Calculated properties

Ba4As2HBr [R-3m] by r2SCAN meta-GGA (remark: without LO-TO splitting) → highest phonon wavenumber at q = 0 (without LO–TO splitting) 595 cm^-1
CdMgZn3S2Te3 [Cm] by DFT (PBEsol) → aggregate shear-wave velocity V_S 2.068 km/s, θ_D^el 232.5 K
Cu2NiIn [P4/mmm] by HSE06 hybrid DFT → bulk modulus B 126 GPa
Na2AlGaSe4 [I-4] by r2SCAN meta-GGA → ρ 3.624 g/cm^3, average distance from each atom to its closest neighbor 2.518 Å, a-axis lattice constant 6.621 Å, c-axis lattice parameter 9.584 Å, mean nearest-neighbour (NN) distance of aluminum for a coordination number of 4 2.389 Å, mean nearest-neighbour (NN) distance of gallium for a coordination number of 4 2.411 Å
SnGe4 [Imma], (100) in-plane biaxial strain of +2.4%, no out-of-plane cell relaxation by r²SCAN+rVV10 → calculated E_g 0.00 eV
MgScCu4 [F-43m] by SevenNet-l3i5 (machine-learned potential) → polycrystalline P-wave velocity 5.021 km/s, aggregate shear-wave velocity V_S 2.396 km/s, θ_D^el 327.7 K
KAlSeTe [I212121], +3.6% uniaxial strain along [010] by DFT-LDA → V/N 30.7 Å³ per atom
BeMgZn2S4 [P-42m], (100) biaxial strain, ε = -1% by DD-r²SCANH → calculated E_g 4.87 eV
CsNa2F3 [Immm] by AM05 → calculated E_g 5.64 eV
chalcopyrite CuInS2 [I-42d] by HSE06 hybrid DFT → calculated E_g 1.29 eV [experiment: band gap = 1.54 eV (chalcopyrite)]
Mg4BiSbAs2O12 [Amm2] by DFT-LDA → CBM effective mass 0.78 m_0
KRbAuBr3Cl [Pm] by r²SCAN+rVV10 → average DOS within approximately ±0.4 eV of the Fermi level 0.305 states/eV per atom
lithium monoboride [P63/mmc] by DFT (PBEsol) → average DOS within approximately ±0.2 eV of the Fermi level 0.160 states/eV per atom, average electron speed at the Fermi level 5.678 10⁵ m/s
Zr2Hf3Ir [R-3m], cell parameters taken from Zr2Ti3Ir by DFT (PBEsol) → ρ × λ parallel to the c axis 11.80 10⁻¹⁶ Ω m²
Cd3HgZn2Te6 [P3m1] by DFT (PBEsol) → calculated E_g 0.37 eV
NaLaAuSb [F-43m] by WC → V/N 25.8 Å³ per atom
InAl3N4 [Pm], cell parameters taken from GaAl3N4 by HSE06 hybrid DFT → calculated E_g 3.85 eV
NaHS [Cmcm] by DFT (PBEsol) → V/N 16.4 Å³ per atom
Be4SO3 [Amm2], (001) biaxial strain, ε = -2% by r2SCAN meta-GGA → V/N 8.6 Å³ per atom
TaRh2 [Cmcm] by r2SCAN meta-GGA → a-axis lattice constant 3.802 Å, unit cell dimension b 12.03 Å, c-axis lattice parameter 3.932 Å, ρ 14.28 g/cm^3, average distance from each atom to its closest neighbor 2.669 Å, minimum distance from Ta to its nearest neighbors 2.632 Å
Mg2STe [R3m], +4.5% biaxial strain in the (0001) plane by AM05 → V/N 30.0 Å³ per atom
wurtzite beryllium selenide, strained +1.5% in shear between [1-100] and [11-20] by TASK → calculated E_g 4.55 eV [experiment: unstrained BeSe (F-43m): band gap = 4.2 eV]
KAsF4 [C2], -0.75% biaxial strain in the (001) plane by DFT (PBEsol) → static k value 7.2
Ti2Cr [Cmcm], at 2 GPa by DFT (PBEsol) → frequency of the lowest Γ-point optical mode (negative values denote imaginary frequencies) 113.8 cm^-1